| Compound | Space group | System | Functional | Remark | Result |
|---|---|---|---|---|---|
| Rb4HICl2 | Cmmm | - | DFT-r2SCAN | - | volume per atom 37.2 Å3/atom |
| 1T-TiTe2 | P-3m1 | +1.5% uniaxial strain along [1-100] | rev-vdW-DF2 | without LO-TO splitting | ω_max(Γ) 265 cm-1 |
| MgMo2O4 | No. 227 | - | DFT-PBEsol | without LO-TO splitting | ω_max(Γ) 749 cm-1 |
| SnGe | No. 156 | at a pressure of 3 GPa | DFT-HSE06 | without LO-TO splitting | ω_max(Γ) 259 cm-1 |
| K2BaMoWO8 | R3m | - | DFT-PBEsol | doubtful | electron effective mass m* 4.30 mₑ |
| MgZnHg4Se4Te2 | No. 8 | at a pressure of 8 GPa | PET-MAD-S 1.6 (machine-learned potential) | - | volume per atom 24.8 Å3/atom |
| Ac4N2O2BrCl | No. 8 | - | DFT-r2SCAN | - | average distance from Cl to its 18 nearest neighbors 3.808 Å; average distance from Br to its 18 nearest neighbors 3.811 Å |
| L12 Ni3Ge | Pm-3m | -1.5% biaxial strain in the (111) plane | DFT-PBEsol | doubtful: the average over energy may be far from the value at the Fermi level itself, and can even change the other way | density of electronic states g(E) within roughly 0.2 eV on either side of the Fermi level 0.572 states/eV per atom |
| PtRh | No. 59 | - | PET-OMAD-S (machine-learned potential) | - | volume per atom 14.2 Å3/atom |
| PtSeBr2 | P21/m | - | HSEsol | - | computed Eg 1.89 eV |
| zinc silicate phase III | - | shear strain of +4.5% between the [001] and [010] directions | rigid-ion Morse (force field) | - | wavenumber of the lowest-lying optical phonon at the Brillouin zone centre (negative if imaginary) 68.60 cm-1 |
| BaAgI2Br | No. 5 | - | vdW-DF3-opt2 | doubtful: it includes the strain energy of another functional's geometry | alloy formation enthalpy from the C2/m parent compounds BaAgI3 and BaAgBr3 14.24 meV per atom |
| Cs2GeCl5I | No. 107 | under biaxial strain of -0.75% in the (110) plane | PET-OMAD-S (machine-learned potential) | - | volume per atom 31.4 Å3/atom |
| RbLaSe2 | P-3m1 | - | PET-OMAD-S (machine-learned potential) | - | bulk elastic modulus 30 GPa |
| NaRa2O6I | No. 225 | - | DFT-PBEsol | - | modulus of rigidity (Hill average) 46.41 GPa; E_Hill 117.0 GPa; single-crystal elastic constant C11 139.1 GPa; single-crystal elastic constant C12 52.47 GPa; single-crystal elastic constant C44 48.60 GPa |
| ScIrFeGa | No. 216 | - | DFT-HSE06 | - | computed Eg 0.00 eV |
| HfPd3 | No. 221 | - | DFT-r2SCAN | - | wavenumber of the lowest-lying optical phonon at the Brillouin zone centre (negative if imaginary) 109.6 cm-1; electron-phonon coupling constant λ 0.066; electron mean free path at 300 K 46.91 nm |
| BaAlGaSe4 | No. 40 | ε_[001] = +3%, uniaxial | DFT-r2SCAN | - | elastic strain energy 5.992 meV per atom; longitudinal stress in uniaxial tension (+) or compression (−) 2.208 GPa |
| PbPdPt2O6 | No. 65 | - | MACE-MPA-0 (machine-learned potential) | - | modulus of rigidity (Hill average) 50.29 GPa; E_Hill 136.2 GPa; VRH Poisson's ratio 0.354; longitudinal acoustic velocity (polycrystalline average) 4.641 km/s; isotropic aggregate VS 2.208 km/s; ΘD (elastic) 315.5 K |
| copper germanium telluride | No. 44 | ε_[001] = -0.75%, uniaxial | DFT-PBEsol | - | wavenumber of the lowest-lying optical phonon at the Brillouin zone centre (negative if imaginary) 45.88 cm-1 |
| Mn6InGaC2 | No. 225 | ε_[001] = -2%, uniaxial | DFT-PBEsol | - | wavenumber of the lowest-lying optical phonon at the Brillouin zone centre (negative if imaginary) 105.5 cm-1 |
| TaMoSSe3 | No. 156 | - | DFT (LDA) | - | density of electronic states g(E) within roughly 0.2 eV on either side of the Fermi level 0.440 states/eV per atom |
| ZrIrIn5 | P4/mmm | - | DFT-r2SCAN | - | phonon-limited in-plane resistivity ρab at 300 K 23.77 μΩ·cm; c-axis ρe-ph at 300 K 46.34 μΩ·cm; electron-phonon coupling constant λ 0.614; electron mean free path at 300 K 5.888 nm |
| Li3GdAs2 | No. 164 | - | DFT-r2SCAN | - | net magnetic moment μ 1.17 μB/atom |
| germanium carbide | No. 187 | under biaxial strain of -1% in the (0001) plane | CHGNet 0.3.0 (machine-learned potential) | - | volume per atom 12.5 Å3/atom |
| SrRu2O6 | No. 162 | shear strain of +1.5% between the [1-100] and [0001] directions | PET-OMAD-S (machine-learned potential) | - | elastic strain energy 0.365 meV per atom; shear stress σs 0.593 GPa |
| LaRh2Zn3 | P6/mmm | +2% uniaxial strain along [1-100] | DFT-HSE06 | - | density of electronic states g(E) within roughly 0.2 eV on either side of the Fermi level 0.495 states/eV per atom; elastic strain energy 1.313 meV per atom; longitudinal stress in uniaxial tension (+) or compression (−) 1.304 GPa |
| RuRh2Zn | No. 123 | - | DFT-PBEsol | - | ΘD (elastic) 475.7 K |
| InAlPBi | No. 17 | - | DFT-PBEsol | without LO-TO splitting | ω_max(Γ) 363 cm-1 |
| Ti2Au3 | No. 12 | - | DFT (LDA) | - | net magnetic moment μ 0.15 μB/atom |
| Nb3WS8 | No. 166 | - | GFN1-xTB (tight binding) | - | density of electronic states g(E) within roughly 0.4 eV on either side of the Fermi level 0.778 states/eV per atom; single-crystal elastic constant C11 95.86 GPa; single-crystal elastic constant C12 13.21 GPa; single-crystal elastic constant C13 18.10 GPa; single-crystal elastic constant C33 119.5 GPa; single-crystal elastic constant C44 -9.22 GPa |
| HfNb2S6 | No. 162 | - | HSE06+D3(BJ) | - | density of electronic states g(E) within roughly 0.2 eV on either side of the Fermi level 0.382 states/eV per atom; modulus of rigidity (Hill average) 43.17 GPa; E_Hill 102.9 GPa; single-crystal elastic constant C11 182.0 GPa; single-crystal elastic constant C12 39.82 GPa; single-crystal elastic constant C13 10.79 GPa |